Simulation summary

MEAM (force field) gives MnFeCo2 in P4mm, No. 99 (under uniaxial strain of +1% in the [100] direction, other dimensions fixed) a strain energy per atom of 0.976 meV/atom and an applied uniaxial stress (σ > 0 for tension) of 2.676 GPa.
DFT (LDA) gives GeSiC2 in P-6m2, No. 187 (biaxially strained by +1.5% in the (0001) plane) a strain energy per atom of 13.31 meV/atom and a ⟨σ∥⟩ (tension positive) of 9.690 GPa.
PBE+D3(BJ) predicts that GeSiN2O in Cm, No. 8 (biaxially strained by -1.5% in the (001) plane) has a strain energy per atom of 5.125 meV/atom and a ⟨σ∥⟩ (tension positive) of -4.021 GPa.
PET-OMat-S (machine-learned potential) predicts that CoAg3 in Pmm2, No. 25 (uniaxially strained by -1.5% along [100]) has a strain energy per atom of 1.429 meV/atom and an applied uniaxial stress (σ > 0 for tension) of -1.953 GPa.
DFT (PBEsol) gives SnGe2Si3N8 in C2/m, No. 12 (uniaxially strained by +2.4% along [100]) a strain energy per atom of 7.579 meV/atom and an applied uniaxial stress (σ > 0 for tension) of 10.35 GPa.
rigid-ion Morse (force field) predicts that BaCa3O4 in C2/m (-1.5% biaxial strain in the (010) plane) has a strain energy per atom of 3.624 meV/atom and a ⟨σ∥⟩ (tension positive) of -2.612 GPa.
rev-vdW-DF2 predicts that WHfS4 in P-6m2 (-1.6% biaxial strain in the (0001) plane) has a strain energy per atom of 8.039 meV/atom and a ⟨σ∥⟩ (tension positive) of -4.044 GPa.
PET-MAD-S 1.6 (machine-learned potential) predicts that FeB-type titanium monoboride (biaxially strained by +2% in the (001) plane) has a strain energy per atom of 10.72 meV/atom and a ⟨σ∥⟩ (tension positive) of 7.859 GPa.
MACE-MPA-0 (machine-learned potential) predicts that Mn2IrCoGe2 in P-6m2 (+2% biaxial strain in the (0001) plane, other dimensions held) has a strain energy per atom of 15.36 meV/atom and a ⟨σ∥⟩ (tension positive) of 8.532 GPa.
rigid-ion Morse (force field) gives MgZnO2 in P3m1, No. 156 (biaxially strained by -2.4% in the (0001) plane) a strain energy per atom of 10.36 meV/atom and a ⟨σ∥⟩ (tension positive) of -5.951 GPa.
rigid-ion Morse (force field) gives Al2O3 in Pna21 (+2.4% biaxial strain in the (010) plane, other dimensions held) a strain energy per atom of 16.69 meV/atom and a ⟨σ∥⟩ (tension positive) of 12.12 GPa.
PET-OMAD-S+D3(BJ) (machine-learned potential) gives Cd2Mg6S5Se3 in P3m1 (-1.5% biaxial strain in the (0001) plane) a strain energy per atom of 2.866 meV/atom and a ⟨σ∥⟩ (tension positive) of -1.295 GPa.
SevenNet-l3i5 (machine-learned potential) predicts that MnCoAgSn in F-43m, No. 216 (uniaxially strained by -0.8% along [111]) has a strain energy per atom of 0.310 meV/atom and an applied uniaxial stress (σ > 0 for tension) of -0.789 GPa.
CHGNet 0.3.0 (machine-learned potential) predicts that Zr3Co8Al in R3m, No. 160 (uniaxially strained by -1.2% along [0001]) has a strain energy per atom of 0.696 meV/atom and an applied uniaxial stress (σ > 0 for tension) of -1.396 GPa.
CHGNet 0.3.0+D3(BJ) (machine-learned potential) gives W3MoSe8 in Imm2, No. 44 (biaxially strained by +0.5% in the (001) plane) a strain energy per atom of 0.295 meV/atom and a ⟨σ∥⟩ (tension positive) of 0.504 GPa.
DFT (LDA) gives CuInAsCl in I2_12_12_1, No. 24 (biaxially strained by +2% in the (100) plane) a strain energy per atom of 2.662 meV/atom and a ⟨σ∥⟩ (tension positive) of 0.878 GPa.
MACE-MPA-0 (machine-learned potential) gives SnSiO4 in P2_1, No. 4 (biaxially strained by +1.6% in the (100) plane, cell otherwise fixed) a strain energy per atom of 1.793 meV/atom and a ⟨σ∥⟩ (tension positive) of 0.970 GPa.
PET-OMat-S+D3(BJ) (machine-learned potential) predicts that InAlAsSb in P3m1, No. 156 (uniaxially strained by +1% along [11-20]) has a strain energy per atom of 0.478 meV/atom and an applied uniaxial stress (σ > 0 for tension) of 0.560 GPa.
PET-OMAD-S+D3(BJ) (machine-learned potential) gives bismuth indate in Pnma, No. 62 (biaxially strained by +1% in the (001) plane) a strain energy per atom of 1.919 meV/atom and a ⟨σ∥⟩ (tension positive) of 2.085 GPa.
SevenNet-l3i5 (machine-learned potential) gives ScNbMo2Fe2 in Imm2 (-0.5% uniaxial strain along [010]) a strain energy per atom of 0.137 meV/atom and an applied uniaxial stress (σ > 0 for tension) of -0.511 GPa.
MACE-MPA-0 (machine-learned potential) predicts that MnFe4Ni11 in Cm, No. 8 (biaxially strained by +2.4% in the (010) plane, cell otherwise fixed) has a strain energy per atom of 15.64 meV/atom and a ⟨σ∥⟩ (tension positive) of 8.735 GPa.
WC gives Ga2NP in P3m1, No. 156 (biaxially strained by +1.5% in the (0001) plane) (remark: doubtful: it includes the strain energy of another functional's geometry) a strain energy per atom of 9.206 meV/atom.
PET-OMat-S (machine-learned potential) gives Cs2PbSnI6 in P4/m, No. 83 (biaxially strained by -2.4% in the (001) plane) a strain energy per atom of 5.220 meV/atom and a ⟨σ∥⟩ (tension positive) of -0.743 GPa.
MEAM (force field) predicts that Fe2Co3Ni3 in P-4m2, No. 115 (biaxially strained by -2% in the (001) plane) has a strain energy per atom of 8.064 meV/atom and a ⟨σ∥⟩ (tension positive) of -5.939 GPa.
rigid-ion Morse (force field) gives MgZn5O6 in Cm, No. 8 (under uniaxial strain of +3.6% in the [001] direction, other dimensions fixed) a strain energy per atom of 8.996 meV/atom and an applied uniaxial stress (σ > 0 for tension) of 6.732 GPa.
DFT (PBE) gives ScIn2GaN4 in Cmmm (+2.25% uniaxial strain along [001], other dimensions held) a strain energy per atom of 4.180 meV/atom and an applied uniaxial stress (σ > 0 for tension) of 5.222 GPa.
MACE-MPA-0 (machine-learned potential) predicts that germanium nitride in I-43d, No. 220 (uniaxially strained by +2.4% along [110]) has a strain energy per atom of 5.288 meV/atom and an applied uniaxial stress (σ > 0 for tension) of 6.136 GPa.
PET-OMat-S (machine-learned potential) predicts that an isolated sheet of AlFeP2S6 (-1.2% uniaxial strain along the shortest lattice vector) has a strain energy per atom of 1.011 meV/atom and a uniaxial stress (tension positive) of -0.927 N/m.
PBE+D3(BJ) predicts that CuAu-ordered Ga2AsSb in P-4m2 (+2% biaxial strain in the (001) plane) has a strain energy per atom of 6.426 meV/atom and a ⟨σ∥⟩ (tension positive) of 1.677 GPa.
PET-MAD-S 1.6 (machine-learned potential) gives Zr2TiPdSi4 in Pm, No. 6 (biaxially strained by -2.4% in the (001) plane) a strain energy per atom of 13.70 meV/atom and a ⟨σ∥⟩ (tension positive) of -5.485 GPa.
DFT (PBEsol) gives CdHfAs2O8 in I-4m2, No. 119 (biaxially strained by -1.6% in the (001) plane) a strain energy per atom of 5.598 meV/atom and a ⟨σ∥⟩ (tension positive) of -4.388 GPa.
DFT (PBE) gives SnGe3Te4 in R-3m, No. 166 (biaxially strained by +2.4% in the (10-10) plane, cell otherwise fixed) a strain energy per atom of 11.27 meV/atom and a ⟨σ∥⟩ (tension positive) of 2.445 GPa.